compound, space group, case, method, remark, isotropic ¹¹⁹Sn hyperfine coupling constant A_iso [MHz], anisotropic ¹¹⁹Sn hyperfine coupling constant b (A∥ = a + 2b) [MHz]
rutile SnO2, No. 136, "Ir on the Sn site, charge +2, spin 1/2, about D2h symmetry, nucleus: Sn with 6 O at 2.05 to 2.08 Å, 5.87 Å from the atom with the most spin, mean of 4 alike", PBEsol on HSE06 geometries, the isotropic part lacks core polarization, 1.26, -1.09